Computed values

| crystal | space group | case | theory | remark | result |
|---|---|---|---|---|---|
| amorphous InGaZnO4 of low density (4.75 g/cm³) | - | In atom (bonded to 4 O; to 5 O without the defect; 2.59 Å from the defect) at an O vacancy holding two H (charge +2; as one H on metal and a hydroxyl; the missing O was bonded to 2 In, 1 Ga and 1 Zn; nearest metals Zn at 2.0 Å, Ga at 2.1 Å, In at 2.6 Å, In at 2.7 Å and Ga at 3.3 Å) | HSE06 on r²SCAN geometries | such values missed their lab check, which had only other elements; a learned potential made the glass | nuclear quadrupole interaction constant C_Q(¹¹⁵In) 418 MHz |
| Si0.5Ge0.5(100)-(2×1), with one H on each dimer atom | - | recoil ejection of SiH from the surface, kick 25° from the outward normal at a random open azimuth to the group SiH as a whole, which has 3 Si-Ge bonds to the surface and whose Si lies 1.47 Å below the highest atom, 1.22 nm² cell at 0 K | PBEsol on r²SCAN geometries | not checked against measurements | unrelaxed binding energy of SiH (cost of removal as a neutral unit, all atoms fixed) 6.53 eV |
| the gas-phase dissociative ionization e⁻ + GeFCl3 → GeFCl2⁺ + Cl + 2 e⁻ | - | - | CCSD(T)//ωB97X-D3(BJ) | not checked against measurements | thermodynamic threshold energy at 0 K 12.75 eV |
| m-hafnium oxide | - | pair made of Ta on the Hf site and C on the O site, charge +3, at a 3-fold site of O, C1 symmetry | r2SCAN | the structure may be metastable in r2SCAN | average distance between the defect C atom and 2 neighboring O atoms 1.518 Å; total magnetic moment (spin contribution) 0 μ_B |
| iridium | Fm$\bar{3}$m | Ti_Ir-C_i pair, 108-site supercell | PBEsol on rescaled r²SCAN geometries | not checked against measurements; the interaction reaches far, so further shells and periodic images may matter; only an order of magnitude, with no vibrational entropy | base-10 logarithm of the mass-action constant for pair formation at 100 °C (dilute solution, concentrations per host atom) 5.0; base-10 logarithm of the mass-action constant for pair formation at 400 °C (dilute solution, concentrations per host atom) 3.2 |
| β-Si$_3$N$_4$(0001) slab capped with 6.0 NH$_2$/nm² and 6.0 NH/nm² | - | etch step (*N)ZrF3 + HF(g) → *NH + ZrF4(g) (HF breaking the last Zr-N back bond; once the site has reacted with 2 HF; Zr in place of the reacting Si atom; the site also has a dative bond to *NH2), 1.50 nm² cell | r²SCAN+rVV10 | - | length of the newly formed N–H bond in the product 1.01 Å |
| amorphous SiO2 with 4.1 Si-CH3 per nm² | - | reacted C2H4 (turned into C3H7 (with CH3 from the slab, on Si)), coverage 0.69 per nm² | r²SCAN on r²SCAN+rVV10 geometries | one small patch, and a learned potential made the glass; other products may be lower | adsorbate-induced vacuum level shift relative to the adsorbate-free surface -0.03 eV |
| amorphous AlOF | - | reaction Al(C2H5)* + F* + C2H6(g) → Al(C2H5)2* + HF(g) at a top Al atom (originally bonded to 4 F and 2 O), in a rebuilt form of the surface, 1.39 nm² cell | ωB97M-V//r²SCAN+rVV10 | not checked against measurements; a state may be metastable; one site of one small amorphous model | reaction energy of ligand uptake 2.96 eV |
| gas-phase ion-pair formation e⁻ + GeMe3(OPh) → GeMe2(OPh)⁺ + CH3⁻ + e⁻ | - | - | PBE0-D3(BJ)//ωB97X-D3(BJ) | not checked against measurements | thermodynamic threshold energy at 0 K 9.79 eV |
| amorphous SiBCN with 8% H (modelled as Si28B24N54C8H10) | - | one Ne atom, at one cell's lowest site, centred 2.47 Å from the nearest atom of the undisturbed glass, closest contact Ne to H 2.49 Å | r²SCAN+rVV10 | not checked against measurements; the glass is a bond-switching model | E$_{sol}$ (vs. free gas, < 0 if bound) -0.16 eV; ZPE correction to E$_{sol}$ 0.01 eV |
| reaction HBr* → Br* + H* on Si/Ti-terminated C54-TiSi2(131) (axes a < b < c) | - | - | optB88-vdW//rev-vdW-DF2 | not checked against measurements | reaction energy for separately adsorbed reactants and products -2.17 eV |
| 2H-tungsten diselenide | P6$_3$/mmc | pair made of P on the Se site and N on the Se site, 2H polytype, at the measured lattice, charge 0 | r2SCAN | - | q$_{Bader}$(Se) for one atom 3.5 Å from the defect center -0.52 e; q$_{Bader}$(W) for one atom 3.6 Å from the defect center 1.09 e; q$_{Bader}$(Se) for one atom 4.0 Å from the defect center -0.56 e; avg. Bader charge (2 Se sites, 4.3 Å from defect center) -0.56 e; avg. Bader charge (2 Se sites, 4.4 Å from defect center) -0.55 e; q$_{Bader}$(Se) for one atom 4.9 Å from the defect center -0.55 e |
| wurtzite GaN | P63mc | vacancy of Ga, net spin 2 μB at charge -1 and 1 μB at charge -2 | HSE06 | such values missed their lab check | lattice relaxation energy in charge state -1, starting from the relaxed structure of charge state -2 0.52 eV; Huang-Rhys parameter for charge state -1, from the relaxed geometry of charge state -2 12; effective vibrational energy ħΩ of the charge -1 state along the -1/-2 configuration coordinate 35 meV; lattice relaxation energy in charge state -2, starting from the relaxed structure of charge state -1 0.57 eV; Huang-Rhys parameter for charge state -2, from the relaxed geometry of charge state -1 13; effective vibrational energy ħΩ of the charge -2 state along the -1/-2 configuration coordinate 39 meV |
| electron-induced cleavage of a free Ru(C$_2$H$_4$)(CO)$_4$ molecule into neutral Ru(C$_2$H$_4$)(CO)$_3$, the CO⁺ fragment ion and 2 outgoing electrons | - | - | B2GP-PLYP-D3(BJ)//ωB97X-D3(BJ) | not checked against measurements | thermodynamic threshold energy at 0 K 15.50 eV |
| clean (0001) facet of Ru | - | reaction Ru(EtCp)2 → C14H17Ru* + H* (by C-H scission; Ru(EtCp)2 = bis(ethylcyclopentadienyl)ruthenium) at a full inhibitor layer of 1-hexyne (bound by BuCCH → C6H9* + ½ H2; 6.3 per nm²), less one molecule per cell,, 1.57 nm² cell, gas at 10 Pa | transition-state theory on r²SCAN+rVV10 | not checked against measurements; with estimated vibrations | Arrhenius activation energy E$_a$ with the adsorbed state as initial state, T = 250 °C 2.27 eV; lg(A/s⁻¹) for the forward reaction of the adsorbed reactant, T = 250 °C 12.8; base-10 logarithm of the unimolecular rate constant from the adsorbed state in s⁻¹ at 250 °C -9.0; log10 of the reverse rate constant in s⁻¹ at 250 °C 11.6; log10 of the reactive sticking coefficient at 250 °C -22.3 |
| dissociation of gas-phase TaF$_4$(OH)⁺ into TaF$_3$(OH)⁺ and F | - | - | ωB97M-V//ωB97X-D3(BJ) | not checked against measurements | energy of dissociation at 0 K 1.47 eV |